## SnSi₂O₆ (space group C222), ε_biax = +1.2% in the (001) plane
rev-vdW-DF2 results
remark: doubtful
hole mass (harmonic mean over directions): 3.024 m_e

## HfZrMo4O16 (space group C2)
GLLB-SC results
remark: doubtful
hole mass (harmonic mean over directions): 2.219 m_e

## Pb₄CdS₄Te (space group I4/m), uniaxial [100] strain of +1%
r2SCAN results
remark: doubtful
hole mass (harmonic mean over directions): 0.390 m_e

## MgTl₂CdF₆ (space group P4/mmm)
vdW-DF-cx results
remark: doubtful
hole mass (harmonic mean over directions): 0.925 m_e

## Sr₄TaNbO₉ (space group P3c1)
PBEsol results
remark: doubtful
hole mass (harmonic mean over directions): 4.823 m_e

## Y₆WS₁₂ (space group R3̄), ε_biax = -1.6% in the (0001) plane
r2SCAN results
hole mass (harmonic mean over directions): 0.649 m_e
energy relative to the unstrained cell: 5.018 meV/atom
mean in-plane stress, positive in tension: -2.126 GPa

## CsKI2O6 (space group Pm), +1.5% biaxial strain in the (001) plane
vdW-DF-cx results
hole mass (harmonic mean over directions): 1.211 m_e

## Ca₂OS (space group Pmmn)
r2SCAN results
hole mass (harmonic mean over directions): 0.573 m_e

## Sr₃Ta₂O₈ (space group R3̄m), [11̄00] axis strained by +2%, remaining dimensions unchanged
r2SCAN results
remark: doubtful
hole mass (harmonic mean over directions): 2.323 m_e

## CuSnCl₃ (space group Pm)
TASK results
remark: doubtful
hole mass (harmonic mean over directions): 1.917 m_e

## C2H6Zn (space group P21/c), at 6 GPa
r²SCAN+rVV10 results
hole mass (harmonic mean over directions): 1.409 m_e

## Na₂PtC₆N₆ (space group P3̄1m)
r2SCAN results
remark: doubtful
hole mass (harmonic mean over directions): 3.115 m_e